Simulation summary

Task: estimate the r²SCAN+rVV10 result for the reaction O-H* + Ru(chd)(CO)3 → O-Ru(CO)3(chd·H)* (Ru(chd)(CO)3 = tricarbonyl(1,3-cyclohexadiene)ruthenium) at a full inhibitor layer of (dimethylamino)trimethylsilane (bound by SiMe3(NMe2) + H* → SiC3H9* + C2H7N; 2.8 per nm²), less one molecule per cell, on amorphous SiO2 with 4.1 OH per nm² (1.45 nm² cell) (remark: not checked against measurements; one patch of a glass that a learned potential made; the slab has a lower form).
Answer: transition-state energy (relative to the separated reactants) 1.20 eV, activation barrier (from the adsorbed state) 1.89 eV, shift of the transition-state energy by the inhibitor (inhibited less uninhibited surface, each at its best site) 1.29 eV and reaction energy (from the separated reactants to the adsorbed products) -0.09 eV

Q: What does ωB97M-V//r²SCAN+rVV10 give for the reaction N-[C2H6ClSi]* + HfCl4 → N-HfCl3* + [C2H6ClSi]Cl at a full inhibitor layer of dichlorodimethylsilane (bound by SiMe2Cl2 + H* → SiC2H6Cl* + HCl; 2.6 per nm²) on amorphous Si3N4 film surface with NH2 and NH site densities of 4.3 and 4.3 nm⁻², respectively (A = 1.16 nm² per cell) (remark: not checked against measurements; a higher saddle may lie on the way; its edge-sharing tetrahedra may be unusually reactive; one patch of a glass that a learned potential made; the slab has a lower form)?
A: The transition-state energy (relative to the separated reactants) is 2.16 eV and the activation barrier (from the adsorbed state) is 2.95 eV.

Q: What does rev-vdW-DF2//r²SCAN+rVV10 give for the reaction RuCp2 → C10H9Ru* + H* (by C-H scission; RuCp2 = bis(cyclopentadienyl)ruthenium) at a full inhibitor layer of (dimethylamino)trimethylsilane (bound by SiMe3(NMe2) → SiC5H14N* + ½ H2; 1.9 per nm²) on clean (0001) facet of Ru (A = 1.57 nm² per cell) (remark: not checked against measurements; an unconfirmed saddle; the inhibitors move aside, over an unknown barrier)?
A: The transition-state energy (relative to the separated reactants) is -0.05 eV, the activation barrier (from the adsorbed state) is 0.43 eV and the shift of the transition-state energy by the inhibitor (inhibited less uninhibited surface, each at its best site) is 1.67 eV.

Task: estimate the optB88-vdW//r²SCAN+rVV10 result for the reaction HfCl4 → HfCl3* + Cl* at a full inhibitor layer of trimethylamine (bound by NMe3 → C3H8N* + ½ H2; 3.4 per nm²), less one molecule per cell, on clean (110) facet of W (A = 1.48 nm² per cell) (remark: not checked against measurements; the inhibitors move aside, over an unknown barrier).
Answer: transition-state energy (relative to the separated reactants) -1.49 eV, shift of the transition-state energy by the inhibitor (inhibited less uninhibited surface, each at its best site) 0.95 eV and reaction energy (from the separated reactants to the adsorbed products) -1.47 eV